Simulation summary

When a free-standing (111) film of 5 cation layers cut from polar orthorhombic (Pca21) HfO2 (polar axis c, with 1 HCl taken up on each face per 45 Å² cell) is calculated with PBEsol on r2SCAN+rVV10 geometries (remark: not checked against measurements; includes the effect of the field from its faces' net charge), the excess energy per surface area (mean of both faces, relative to the crystal and free HCl at 0 K) is 0.787 J/m², the energy relative to the bulk monoclinic (P21/c) phase and free HCl at 0 K is 280.7 meV per cation and the energy change from the bare film (per HCl taken up, negative if favorable) is -1.779 eV.
We ran r2SCAN on r2SCAN+rVV10 geometries on a free-standing (100) film of 8 cation layers cut from tetragonal (P42/nmc) ZrO2 (indexed on a 3.6 × 3.6 × 5.2 Å cell, at +3% biaxial strain, bare) (remark: not checked against measurements; the film left that phase as it relaxed, and what it became depends on the search) and found that its excess energy per surface area (mean of both faces, relative to the equally strained crystal) is 1.300 J/m², its energy relative to the bulk monoclinic (P21/c) phase without strain is 519.7 meV per cation and its magnitude of the difference between its faces' vacuum levels is 0.00 eV.
We ran r2SCAN+rVV10 on a t-Hf0.5Zr0.5O2 (100) slab in vacuum (P42/nmc, 8 cation layers) (indexed on a 3.6 × 3.6 × 5.2 Å cell, Hf and Zr in alternate planes, in-plane lattice relaxed, with areas as cut, bare) (remark: not checked against measurements; the film left that phase as it relaxed, and what it became depends on the search) and found that its excess energy per surface area (mean of both faces, relative to the crystal) is 1.168 J/m², its energy relative to the bulk monoclinic (P21/c) phase is 432.5 meV per cation and its magnitude of the difference between its faces' vacuum levels is 0.00 eV.